Simulation summary

| crystal | functional | total energy change from the initial state [eV] |
|---|---|---|
| Si: the Si(001) surface with 2 P and 4 H added, structure d15628 | PBEsol | 0.44 |
| GaN: GaN with 2 N added, in charge state +1, structure 8ef8e0 | r2SCAN | -0.84 |
| HfO2: monoclinic HfO2 with 1 F, 1 La and 1 O added, and 1 Hf removed, in charge state −2, structure 837259 | PBEsol | 0.33 |
| SiO2: α-quartz with 2 C, 1 O and 2 H added, structure aa57a2 | PBEsol | -8.03 |